Computed values

tetragonal Ba3Lu2O7 in I4/mmm, no. 139 | r2SCAN (remark: the magnetic order is undecided) | net magnetic moment μ 0.17 μB per atom
cubic double perovskite Sr2CrTaO6 | r2SCAN+U | net magnetic moment μ 0.00 μB per atom
tetragonal HgSnBi2 in P4/mmm, no. 123 | r2SCAN+rVV10 | net magnetic moment μ 0.00 μB per atom
orthorhombic LaRu2Si in Cmcm, no. 63 | r2SCAN | net magnetic moment μ 0.00 μB per atom
orthorhombic BaAg2In5 in Immm, no. 71 | r2SCAN | net magnetic moment μ 0.00 μB per atom
Ca4N2S in Cmcm | r2SCAN+rVV10 | net magnetic moment μ 0.00 μB per atom
kyanite (Al2SiO5) | r2SCAN | net magnetic moment μ 0.00 μB per atom
RbSnS3 in P-1 | r2SCAN+rVV10 | net magnetic moment μ 0.00 μB per atom
cubic ZrVF6 in Fm-3m, no. 225 | r2SCAN+U | net magnetic moment μ 0.00 μB per atom
rhombohedral Li3Au2In3 in R3m, no. 160 | r2SCAN+rVV10 | net magnetic moment μ 0.00 μB per atom
Ta5N6 in P63/mcm | r2SCAN | net magnetic moment μ 0.00 μB per atom
monoclinic HgZn2Se3 in Cc, no. 9 | r2SCAN | net magnetic moment μ 0.00 μB per atom
SrCoGe3 in I4mm | r2SCAN | net magnetic moment μ 0.00 μB per atom
orthorhombic FeGaAl in Pmmm, no. 47 | r2SCAN | net magnetic moment μ 0.00 μB per atom
cubic Gd3TlC in Pm-3m, no. 221 | r2SCAN | net magnetic moment μ 0.00 μB per atom
hexagonal ZrPdPb in P63/mmc, no. 194 | r2SCANh | net magnetic moment μ 0.00 μB per atom
triclinic Li9Mn10O20 in P1, no. 1 | r2SCAN+U | net magnetic moment μ 0.00 μB per atom
orthorhombic HfNb3 in Immm, no. 71 | r2SCAN | net magnetic moment μ 0.00 μB per atom
hexagonal CaAuSb in P63/mmc, no. 194 | r2SCAN+rVV10 | net magnetic moment μ 0.00 μB per atom
TmTiGe in P4/nmm | r2SCAN (remark: 4f moments left out) | net magnetic moment μ 0.17 μB per atom
Sc3OsC4 in Immm | r2SCAN | net magnetic moment μ 0.00 μB per atom
monoclinic Sb2AsSe2 in C2/m, no. 12 | r2SCAN | net magnetic moment μ 0.00 μB per atom
tetragonal Cu3Se2 in P-421m, no. 113 | r2SCAN (remark: the magnetic order is undecided) | net magnetic moment μ 0.11 μB per atom
colquiriite-type LiCaVF6 in P-31c, no. 163 | HSE06 (remark: the magnetic order is undecided) | net magnetic moment μ 0.22 μB per atom
cubic TlPaO3 in Pm-3m, no. 221 | r2SCAN | net magnetic moment μ 0.00 μB per atom
rhombohedral Y4Ni3Sn4 in R3, no. 146 | r2SCAN | net magnetic moment μ 0.00 μB per atom
C4H12NBr in P4/nmm | r2SCAN+rVV10 | net magnetic moment μ 0.00 μB per atom
hexagonal Zr7Ni3 in P63mc, no. 186 | r2SCAN | net magnetic moment μ 0.00 μB per atom
MoP in P-6m2 | r2SCAN | net magnetic moment μ 0.00 μB per atom
orthorhombic Sc2TiO5 in Cmc21, no. 36 | r2SCAN | net magnetic moment μ 0.00 μB per atom
triclinic AgBi2F12 in P-1, no. 2 | r2SCAN+rVV10 (remark: the magnetic order is undecided) | net magnetic moment μ 0.07 μB per atom
monoclinic Hf2GaSi in P21/m, no. 11 | r2SCAN | net magnetic moment μ 0.00 μB per atom